DFT results

When CaLaPt in P4/mmm is calculated with r2SCAN meta-GGA, the orbital-resolved DOS at EF for Ca 3d (eV⁻¹ per Ca atom) is 0.36, the orbital-resolved DOS at EF for La 5d (eV⁻¹ per La atom) is 1.00, the orbital-resolved DOS at EF for La 4f (eV⁻¹ per La atom) is 0.11 and the orbital-resolved DOS at EF for Pt 5d (eV⁻¹ per Pt atom) is 0.068.

When ordered Hf₀.₅Ti₀.₅Ta₇ in Cmmm is calculated with r2SCAN meta-GGA, the orbital-resolved DOS at EF for Hf 5d (eV⁻¹ per Hf atom) is 1.15, the orbital-resolved DOS at EF for Ti 3d (eV⁻¹ per Ti atom) is 1.61 and the orbital-resolved DOS at EF for Ta 5d (eV⁻¹ per Ta atom) is 1.11.

When Zr₂Be₂Tl in Cmmm is calculated with r2SCAN meta-GGA, the orbital-resolved DOS at EF for Zr 4d (eV⁻¹ per Zr atom) is 0.78, the orbital-resolved DOS at EF for Tl 6s (eV⁻¹ per Tl atom) is 0.004 and the orbital-resolved DOS at EF for Tl 6p (eV⁻¹ per Tl atom) is 0.26.

We ran r2SCAN meta-GGA on Ti₅VSe₁₀ in P-1 and found that its orbital-resolved DOS at EF for Ti 3d (eV⁻¹ per Ti atom) is 0.79, its orbital-resolved DOS at EF for V 3d (eV⁻¹ per V atom) is 0.32 and its orbital-resolved DOS at EF for Se 4p (eV⁻¹ per Se atom) is 0.064.

We ran r2SCAN meta-GGA on PdPtAgAu in R3m and found that its orbital-resolved DOS at EF for Pd 4d (eV⁻¹ per Pd atom) is 1.17, its orbital-resolved DOS at EF for Pt 5d (eV⁻¹ per Pt atom) is 0.82, its orbital-resolved DOS at EF for Ag 4d (eV⁻¹ per Ag atom) is 0.043 and its orbital-resolved DOS at EF for Au 5d (eV⁻¹ per Au atom) is 0.085.

When ordered TiTa₀.₅Nb₀.₅ in Cmcm is calculated with r2SCAN meta-GGA, the orbital-resolved DOS at EF for Ti 3d (eV⁻¹ per Ti atom) is 1.17, the orbital-resolved DOS at EF for Ta 5d (eV⁻¹ per Ta atom) is 0.95 and the orbital-resolved DOS at EF for Nb 4d (eV⁻¹ per Nb atom) is 0.92.

When ScMnFe₄ in F-43m is calculated with r2SCAN meta-GGA, the orbital-resolved DOS at EF for Sc 3d (eV⁻¹ per Sc atom) is 1.28, the orbital-resolved DOS at EF for Mn 3d (eV⁻¹ per Mn atom) is 1.42 and the orbital-resolved DOS at EF for Fe 3d (eV⁻¹ per Fe atom) is 0.93.

When ScGaAl6 in Cmmm is calculated with r2SCAN meta-GGA, the orbital-resolved DOS at EF for Sc 3d (eV⁻¹ per Sc atom) is 0.64, the orbital-resolved DOS at EF for Ga 4s (eV⁻¹ per Ga atom) is 0.068, the orbital-resolved DOS at EF for Ga 4p (eV⁻¹ per Ga atom) is 0.29 and the orbital-resolved DOS at EF for Al 3p (eV⁻¹ per Al atom) is 0.22.

When La₈P₃Te₄S in R-3m is calculated with r2SCAN+rVV10, the orbital-resolved DOS at EF for La 5d (eV⁻¹ per La atom) is 0.60, the orbital-resolved DOS at EF for La 4f (eV⁻¹ per La atom) is 0.093, the orbital-resolved DOS at EF for P 3p (eV⁻¹ per P atom) is 0.054, the orbital-resolved DOS at EF for Te 5s (eV⁻¹ per Te atom) is 0.002, the orbital-resolved DOS at EF for Te 5p (eV⁻¹ per Te atom) is 0.069 and the orbital-resolved DOS at EF for S 3p (eV⁻¹ per S atom) is 0.033.

When Sc2Si in Pnma is calculated with r2SCAN meta-GGA, the orbital-resolved DOS at EF for Sc 3d (eV⁻¹ per Sc atom) is 0.56 and the orbital-resolved DOS at EF for Si 3p (eV⁻¹ per Si atom) is 0.082.

When ordered SrGa₀.₅Al₀.₅ in P2₁/m is calculated with r2SCAN meta-GGA, the orbital-resolved DOS at EF for Sr 4d (eV⁻¹ per Sr atom) is 0.57, the orbital-resolved DOS at EF for Ga 4s (eV⁻¹ per Ga atom) is 0.017, the orbital-resolved DOS at EF for Ga 4p (eV⁻¹ per Ga atom) is 0.79 and the orbital-resolved DOS at EF for Al 3p (eV⁻¹ per Al atom) is 0.90.

When YbFe₂P₂ in I4/mmm is calculated with r2SCAN meta-GGA, the orbital-resolved DOS at EF for Yb 5d (eV⁻¹ per Yb atom) is 0.34, the orbital-resolved DOS at EF for Yb 4f (eV⁻¹ per Yb atom) is 0.94, the orbital-resolved DOS at EF for Fe 3d (eV⁻¹ per Fe atom) is 0.64 and the orbital-resolved DOS at EF for P 3p (eV⁻¹ per P atom) is 0.10.

We ran r2SCAN meta-GGA on Fe₇Ga₁₂ in P-1 and found that its orbital-resolved DOS at EF for Fe 3d (eV⁻¹ per Fe atom) is 0.71, its orbital-resolved DOS at EF for Ga 4s (eV⁻¹ per Ga atom) is 0.049 and its orbital-resolved DOS at EF for Ga 4p (eV⁻¹ per Ga atom) is 0.15.

When Zr₂Rh₂In₃ in C2/m is calculated with r2SCAN meta-GGA, the orbital-resolved DOS at EF for Zr 4d (eV⁻¹ per Zr atom) is 0.87, the orbital-resolved DOS at EF for Rh 4d (eV⁻¹ per Rh atom) is 0.36, the orbital-resolved DOS at EF for In 5s (eV⁻¹ per In atom) is 0.024 and the orbital-resolved DOS at EF for In 5p (eV⁻¹ per In atom) is 0.32.

We ran r2SCAN meta-GGA on Y₃Sc₂Sn₃ in P6₃/mcm and found that its orbital-resolved DOS at EF for Y 4d (eV⁻¹ per Y atom) is 0.56, its orbital-resolved DOS at EF for Sc 3d (eV⁻¹ per Sc atom) is 0.91, its orbital-resolved DOS at EF for Sn 5s (eV⁻¹ per Sn atom) is 0.006 and its orbital-resolved DOS at EF for Sn 5p (eV⁻¹ per Sn atom) is 0.062.

When CaY₂ScS₄ in P2/m is calculated with r2SCAN meta-GGA, the orbital-resolved DOS at EF for Ca 3d (eV⁻¹ per Ca atom) is 0.24, the orbital-resolved DOS at EF for Y 4d (eV⁻¹ per Y atom) is 0.75, the orbital-resolved DOS at EF for Sc 3d (eV⁻¹ per Sc atom) is 1.08 and the orbital-resolved DOS at EF for S 3p (eV⁻¹ per S atom) is 0.063.

When La3PdIn12 in P4/mmm is calculated with r2SCAN meta-GGA, the orbital-resolved DOS at EF for La 5d (eV⁻¹ per La atom) is 0.57, the orbital-resolved DOS at EF for La 4f (eV⁻¹ per La atom) is 0.13, the orbital-resolved DOS at EF for Pd 4d (eV⁻¹ per Pd atom) is 0.32, the orbital-resolved DOS at EF for In 5s (eV⁻¹ per In atom) is 0.089 and the orbital-resolved DOS at EF for In 5p (eV⁻¹ per In atom) is 0.31.

We ran r2SCAN+rVV10 on La4PtAsS2 in P2/m and found that its orbital-resolved DOS at EF for La 5d (eV⁻¹ per La atom) is 0.96, its orbital-resolved DOS at EF for La 4f (eV⁻¹ per La atom) is 0.082, its orbital-resolved DOS at EF for Pt 5d (eV⁻¹ per Pt atom) is 0.14, its orbital-resolved DOS at EF for As 4s (eV⁻¹ per As atom) is 0.002, its orbital-resolved DOS at EF for As 4p (eV⁻¹ per As atom) is 0.088 and its orbital-resolved DOS at EF for S 3p (eV⁻¹ per S atom) is 0.043.

We ran r2SCAN meta-GGA on Au₅Sn in R32 and found that its orbital-resolved DOS at EF for Au 5d (eV⁻¹ per Au atom) is 0.082, its orbital-resolved DOS at EF for Sn 5s (eV⁻¹ per Sn atom) is 0.083 and its orbital-resolved DOS at EF for Sn 5p (eV⁻¹ per Sn atom) is 0.37.

When Ni₆RuGa in Fmmm is calculated with r2SCAN meta-GGA, the orbital-resolved DOS at EF for Ni 3d (eV⁻¹ per Ni atom) is 0.89, the orbital-resolved DOS at EF for Ru 4d (eV⁻¹ per Ru atom) is 1.05, the orbital-resolved DOS at EF for Ga 4s (eV⁻¹ per Ga atom) is 0.069 and the orbital-resolved DOS at EF for Ga 4p (eV⁻¹ per Ga atom) is 0.16.

When BaAu₂InSe₄ in I222 is calculated with r2SCAN+rVV10, the orbital-resolved DOS at EF for Ba 5d (eV⁻¹ per Ba atom) is 0.033, the orbital-resolved DOS at EF for Au 5d (eV⁻¹ per Au atom) is 0.30, the orbital-resolved DOS at EF for In 5s (eV⁻¹ per In atom) is 0.011, the orbital-resolved DOS at EF for In 5p (eV⁻¹ per In atom) is 0.034 and the orbital-resolved DOS at EF for Se 4p (eV⁻¹ per Se atom) is 0.34.

When Y6Rh5Pt in Cmmm is calculated with r2SCAN meta-GGA, the orbital-resolved DOS at EF for Y 4d (eV⁻¹ per Y atom) is 0.34, the orbital-resolved DOS at EF for Rh 4d (eV⁻¹ per Rh atom) is 0.46 and the orbital-resolved DOS at EF for Pt 5d (eV⁻¹ per Pt atom) is 0.23.

When Ni₈Pd₆Cu in P-1 is calculated with r2SCAN meta-GGA, the orbital-resolved DOS at EF for Ni 3d (eV⁻¹ per Ni atom) is 1.02, the orbital-resolved DOS at EF for Pd 4d (eV⁻¹ per Pd atom) is 0.53 and the orbital-resolved DOS at EF for Cu 3d (eV⁻¹ per Cu atom) is 0.22.

When Pd₃Cu in Imm2 is calculated with r2SCAN meta-GGA, the orbital-resolved DOS at EF for Pd 4d (eV⁻¹ per Pd atom) is 1.21 and the orbital-resolved DOS at EF for Cu 3d (eV⁻¹ per Cu atom) is 0.23.